| formula | symmetry | system | theory | remark | isotropic HFCC of ⁸⁹Y [MHz] | anisotropic ⁸⁹Y hyperfine parameter b (A∥ = a + 2b) [MHz] |
|---|---|---|---|---|---|---|
| cubic Y2O3 | Ia-3 | Ge on Y's site next to Ge on Y's site, charge +1, spin 1/2, on the Y site with 6 O at a mean 2.28 Å and the Y site with 6 O at a mean 2.28 Å, about C1 symmetry, nucleus: Y with 6 O at 2.22 to 2.48 Å, 3.69 Å from the atom with the most spin | PBEsol on HSE06 geometries | this charge is never the stable one; the isotropic part lacks core polarization | -9.01 | -0.82 |